r2SCAN+rVV10 predicts that Ba3SrF4Cl4 [I4mm] (remark: doubtful: it includes the strain energy of another functional's geometry) has a mixing energy relative to BaFCl and SrFCl in the P4/nmm structure of 9.750 meV atom⁻¹.
DFT (LDA) gives Si_P in CaCd2P2 [P-3m1, #164] (1 of 12 replaced) (remark: doubtful) a total magnetic moment per cell of 0.000 μ_B and a largest local magnetic moment (spin contribution) of 0.000 μ_B.
DFT-PBE gives a Ga2AlSb3(1 0 0) slab [Imm2, #44] (8.8 Å slab) a γ_surf of 0.48 J/m^2.
DFT-PBEsol gives Bi_V in VCr2O6 [P42/mnm, #136] (1 of 4 replaced) (remark: doubtful) a ΔE_sub of 5.72 eV.
DFT (LDA) gives a VTaC2(10-10) slab [R-3m, #166] (4.4 Å slab) a density of states within about 0.2 eV of the Fermi energy of 0.742 states/eV per atom.
DFT-PBEsol predicts that the (001) surface of Co2SbAsSe2 [P21] (11.6 Å film) has an average nearest-neighbor distance of 2.335 Å, a geometric slab thickness excluding atomic radii of 10.30 Å and a minimum atomic pair distance r_min of 2.250 Å.
LAK predicts that cubic BAs has a theoretical band gap of 1.71 eV. Measurements on BAs (F-43m) find a band gap of 1.82 eV (zincblende).
PBE+D3(BJ) gives a rock-salt NaCl(1 1 0) slab (8.1 Å slab) an ionization potential of 6.36 eV. As measured, NaCl (Fm-3m) has an ionisation energy of 8.54 eV (photoelectric threshold).